{"formula": "amorphous In-Ga-Zn oxide (In:Ga:Zn = 10:1:1)", "case": "In atom (bonded to 6 O at 2.18 to 2.30 Å), defect-free, quenched sample 4", "xc": "r2SCAN", "remark": "such values missed their lab check, which had only other elements; a learned potential made the glass", "quadrupole coupling C_Q of ¹¹⁵In [MHz]": 190, "field-gradient asymmetry η": 0.25}
{"formula": "amorphous InGaZnO4 of low density (5.53 g/cm³)", "case": "In atom (with a share of the trapped electrons; neighbours O at 2.10, 2.18, 2.34 and 2.35 Å; nearest metal In at 3.03 Å; 3.65 Å from the defect) at interstitial H (charge -1; as a hydroxyl; nearest metals Ga at 2.4 Å, In at 2.8 Å, In at 2.8 Å, Ga at 2.9 Å and Zn at 2.9 Å)", "xc": "LAK on r²SCAN geometries", "remark": "such values missed their lab check, which had only other elements; a learned potential made the glass; it may ionize in a larger cell; metals trap two of the electrons, and in HSE06 such forms are almost never as stable as charge +1; includes a lasting rearrangement of the glass", "quadrupole coupling C_Q of ¹¹⁵In [MHz]": -362, "field-gradient asymmetry η": 0.11}
{"formula": "amorphous In-Ga oxide (In:Ga = 3:1)", "case": "In atom (bonded to 4 O; 3.44 Å from the defect) at an O vacancy holding one H (charge +1; as H on metal; the missing O was bonded to 3 In and 1 Ga; nearest metals Ga at 1.8 Å, In at 2.3 Å, In at 2.4 Å, In at 2.8 Å and In at 3.7 Å)", "xc": "r2SCAN", "remark": "such values missed their lab check, which had only other elements; a learned potential made the glass", "quadrupole coupling C_Q of ¹¹⁵In [MHz]": -273, "field-gradient asymmetry η": 0.41}
{"formula": "amorphous In-Ga-O with In:Ga = 2:1", "case": "In atom (bonded to 5 O at 2.03 to 2.19 Å), pristine, quenched model 2", "xc": "r²SCAN with semicore states", "remark": "such values missed their lab check, which had only other elements; a learned potential made the glass", "quadrupole coupling C_Q of ¹¹⁵In [MHz]": 173}
{"formula": "amorphous In-Ga-Zn oxide (In:Ga:Zn = 2:3:1)", "case": "In atom (bonded to 5 O and 1 H; to 6 O without the defect; 2.08 Å from the defect) at an O vacancy holding one H (charge -1; as H on metal; the missing O was bonded to 2 In, 1 Ga and 1 Zn; nearest metals In at 1.5 Å, In at 1.8 Å, In at 2.6 Å, In at 2.8 Å and Ga at 3.4 Å)", "xc": "HSE06 on r²SCAN geometries", "remark": "such values missed their lab check, which had only other elements; a learned potential made the glass; metals trap two of the electrons, and in HSE06 such forms are almost never as stable as charge +1", "quadrupole coupling C_Q of ¹¹⁵In [MHz]": 224}
{"formula": "non-crystalline In–Ga–Zn oxide with [In]:[Ga]:[Zn] = 3:2:1", "case": "In atom (bonded to 5 O at 2.07 to 2.22 Å), pristine, quenched model 2", "xc": "HSE06 on r²SCAN geometries", "remark": "such values missed their lab check, which had only other elements; a learned potential made the glass", "quadrupole coupling C_Q of ¹¹⁵In [MHz]": 261}
{"formula": "non-crystalline In–Ga–Zn oxide with [In]:[Ga]:[Zn] = 4:1:1", "case": "In atom (bonded to 5 O; 2.26 Å from the defect) at interstitial H (charge +1; as a hydroxyl; nearest metals In at 2.3 Å, In at 2.6 Å, Zn at 2.6 Å, In at 2.6 Å and In at 2.8 Å)", "xc": "HSE06 on r²SCAN geometries", "remark": "such values missed their lab check, which had only other elements; a learned potential made the glass; the sign means little, as η is near 1", "quadrupole coupling C_Q of ¹¹⁵In [MHz]": -202}
{"formula": "non-crystalline In–Ga–Zn oxide with [In]:[Ga]:[Zn] = 2:1:3", "case": "In atom (neighbours O at 2.05, 2.10, 2.17, 2.18 and 2.20 Å; nearest metal Zn at 3.00 Å; 3.73 Å from the defect) at interstitial H (charge +1; as a hydroxyl; nearest metals Zn at 2.3 Å, Zn at 2.3 Å, Zn at 2.7 Å, Zn at 2.7 Å and Ga at 2.8 Å)", "xc": "r2SCAN", "remark": "such values missed their lab check, which had only other elements; a learned potential made the glass", "quadrupole coupling C_Q of ¹¹⁵In [MHz]": 33, "field-gradient asymmetry η": 0.83}
{"formula": "non-crystalline In–Ga–Zn oxide with [In]:[Ga]:[Zn] = 2:1:1", "case": "In atom (bonded to 6 O; to 5 O without the defect; 3.64 Å from the defect) at interstitial H (charge -1; as H on metal; nearest metals Ga at 1.6 Å, Zn at 2.4 Å, In at 2.7 Å, In at 3.3 Å and In at 3.3 Å)", "xc": "LAK on r²SCAN geometries", "remark": "such values missed their lab check, which had only other elements; a learned potential made the glass; usually not the lowest form at this charge; the sign means little, as η is near 1", "quadrupole coupling C_Q of ¹¹⁵In [MHz]": 202}
{"formula": "amorphous In-Ga-Zn oxide (In:Ga:Zn = 3:1:1)", "case": "In atom (bonded to 6 O at 2.08 to 2.32 Å), defect-free, quenched sample 4", "xc": "r²SCAN with semicore states", "remark": "such values missed their lab check, which had only other elements; a learned potential made the glass", "quadrupole coupling C_Q of ¹¹⁵In [MHz]": 201}
{"formula": "amorphous In-Ga-Zn oxide (In:Ga:Zn = 2:2:1)", "case": "In atom (bonded to 6 O; to 5 O without the defect; 3.06 Å from the defect) at interstitial H (charge +1; as a hydroxyl; nearest metals Ga at 2.3 Å, Zn at 2.6 Å, Ga at 2.9 Å, In at 3.1 Å and Ga at 3.2 Å)", "xc": "r2SCAN", "remark": "such values missed their lab check, which had only other elements; a learned potential made the glass; includes a lasting rearrangement of the glass", "quadrupole coupling C_Q of ¹¹⁵In [MHz]": 306, "field-gradient asymmetry η": 0.31}
{"formula": "non-crystalline In–Ga–Zn oxide with [In]:[Ga]:[Zn] = 4:2:3", "case": "In atom (bonded to 5 O at 2.07 to 2.20 Å), pristine, quenched model 2", "xc": "HSE06 on r²SCAN geometries", "remark": "such values missed their lab check, which had only other elements; a learned potential made the glass", "quadrupole coupling C_Q of ¹¹⁵In [MHz]": -182}
{"formula": "amorphous In-Ga-Zn oxide (In:Ga:Zn = 5:1:6)", "case": "In atom (with a share of the trapped electrons; neighbours O at 2.08, 2.16 and 2.19 Å; H at 2.24 Å; nearest metal Zn at 2.56 Å; 1.97 Å from the defect) at an O vacancy holding one H (charge -1; as H on metal; the missing O was bonded to 2 In and 2 Zn; nearest metals Zn at 1.8 Å, In at 2.0 Å, Zn at 2.3 Å, In at 2.7 Å and In at 3.7 Å)", "xc": "HSE06 on r²SCAN geometries", "remark": "such values missed their lab check, which had only other elements; a learned potential made the glass; it may ionize in a larger cell; metals trap two of the electrons, and in HSE06 such forms are almost never as stable as charge +1", "quadrupole coupling C_Q of ¹¹⁵In [MHz]": 272, "field-gradient asymmetry η": 0.85}
{"formula": "non-crystalline In–Ga–Zn oxide with [In]:[Ga]:[Zn] = 1:2:1", "case": "In atom (bonded to 5 O; 3.52 Å from the defect) at an O vacancy (charge +2; the missing O was bonded to 1 In and 2 Ga; nearest metals Ga at 2.0 Å, In at 2.4 Å, Ga at 2.6 Å, Zn at 2.6 Å and In at 3.2 Å)", "xc": "r2SCAN", "remark": "such values missed their lab check, which had only other elements; a learned potential made the glass; includes a lasting rearrangement of the glass", "quadrupole coupling C_Q of ¹¹⁵In [MHz]": 135, "field-gradient asymmetry η": 0.34}
{"formula": "non-crystalline In2O3", "case": "In atom (bonded to 6 O at 2.10 to 2.26 Å), pristine, quenched model 4", "xc": "r²SCAN with semicore states", "remark": "such values missed their lab check, which had only other elements; a learned potential made the glass", "quadrupole coupling C_Q of ¹¹⁵In [MHz]": 156}
{"formula": "amorphous In-Zn-O with In:Zn = 5:1", "case": "In atom (bonded to 6 O; 3.65 Å from the defect) at an O vacancy holding two H (charge 0; as two H on metals; the missing O was bonded to 3 In; nearest metals In at 2.0 Å, In at 2.1 Å, In at 2.3 Å, In at 2.8 Å and In at 3.3 Å)", "xc": "HSE06 on r²SCAN geometries", "remark": "such values missed their lab check, which had only other elements; a learned potential made the glass; the sign means little, as η is near 1", "quadrupole coupling C_Q of ¹¹⁵In [MHz]": -205}
{"formula": "non-crystalline In–Ga–Zn oxide with [In]:[Ga]:[Zn] = 1:3:6", "case": "In atom (with a share of the trapped electrons; neighbours O at 2.13, 2.14, 2.17 and 2.52 Å; nearest metal Ga at 2.73 Å; 2.66 Å from the defect) at interstitial H (charge -1; as a hydroxyl; nearest metals Ga at 2.4 Å, Zn at 2.6 Å, In at 2.7 Å, In at 2.7 Å and Zn at 3.0 Å)", "xc": "r2SCAN", "remark": "such values missed their lab check, which had only other elements; a learned potential made the glass; metals trap two of the electrons, and in HSE06 such forms are almost never as stable as charge +1", "quadrupole coupling C_Q of ¹¹⁵In [MHz]": 329, "field-gradient asymmetry η": 0.38}
{"formula": "non-crystalline In–Ga–Zn oxide with [In]:[Ga]:[Zn] = 2:1:2", "case": "In atom (bonded to 6 O; 3.56 Å from the defect) at an O vacancy (charge 0; the missing O was bonded to 1 In, 1 Ga and 2 Zn; nearest metals Zn at 1.6 Å, Ga at 1.8 Å, Zn at 1.8 Å, In at 2.9 Å and Zn at 3.4 Å)", "xc": "LAK on r²SCAN geometries", "remark": "such values missed their lab check, which had only other elements; a learned potential made the glass", "quadrupole coupling C_Q of ¹¹⁵In [MHz]": 163}
{"formula": "non-crystalline In–Ga–Zn oxide with [In]:[Ga]:[Zn] = 1:1:4", "case": "In atom (bonded to 5 O; to 6 O without the defect; 2.60 Å from the defect) at an O vacancy holding two H (charge +2; as one H on metal and a hydroxyl; the missing O was bonded to 1 In and 3 Zn; nearest metals Zn at 1.9 Å, Zn at 2.0 Å, Zn at 2.4 Å, In at 2.6 Å and Ga at 3.1 Å)", "xc": "r2SCAN", "remark": "such values missed their lab check, which had only other elements; a learned potential made the glass", "quadrupole coupling C_Q of ¹¹⁵In [MHz]": 90, "field-gradient asymmetry η": 0.58}
{"formula": "non-crystalline In–Ga–Zn oxide with [In]:[Ga]:[Zn] = 1:3:2", "case": "In atom (with a share of the trapped electrons; neighbours O at 2.08, 2.16, 2.24 and 2.35 Å; nearest metal Ga at 2.70 Å; 2.13 Å from the defect) at an O vacancy holding one H (charge -1; as H on metal; the missing O was bonded to 3 Ga; nearest metals Ga at 1.4 Å, In at 2.1 Å, Zn at 2.4 Å, Ga at 3.3 Å and Ga at 3.4 Å)", "xc": "LAK on r²SCAN geometries", "remark": "such values missed their lab check, which had only other elements; a learned potential made the glass; metals trap two of the electrons, and in HSE06 such forms are almost never as stable as charge +1", "quadrupole coupling C_Q of ¹¹⁵In [MHz]": -270, "field-gradient asymmetry η": 0.31}
{"formula": "amorphous In-Ga-Zn oxide (In:Ga:Zn = 3:1:2)", "case": "In atom (bonded to 5 O at 2.09 to 2.19 Å), defect-free, quenched sample 7", "xc": "r²SCAN with semicore states", "remark": "such values missed their lab check, which had only other elements; a learned potential made the glass", "quadrupole coupling C_Q of ¹¹⁵In [MHz]": -191}
{"formula": "amorphous In-Zn-O with In:Zn = 1:1", "case": "In atom (bonded to 6 O at 2.10 to 2.47 Å), pristine, quenched model 4", "xc": "r²SCAN with semicore states", "remark": "such values missed their lab check, which had only other elements; a learned potential made the glass", "quadrupole coupling C_Q of ¹¹⁵In [MHz]": 192}
{"formula": "amorphous In-Zn oxide (In:Zn = 1:3)", "case": "In atom (with a share of the trapped electrons; neighbours O at 2.13, 2.25, 2.25 and 2.27 Å; nearest metal Zn at 2.70 Å; 4.24 Å from the defect) at interstitial H (charge -1; as a hydroxyl; nearest metals Zn at 2.2 Å, Zn at 2.3 Å, In at 2.5 Å, In at 2.6 Å and In at 2.6 Å)", "xc": "r2SCAN", "remark": "such values missed their lab check, which had only other elements; a learned potential made the glass; it may ionize in a larger cell; metals trap two of the electrons, and in HSE06 such forms are almost never as stable as charge +1; includes a lasting rearrangement of the glass; the sign means little, as η is near 1", "quadrupole coupling C_Q of ¹¹⁵In [MHz]": -246, "field-gradient asymmetry η": 0.97}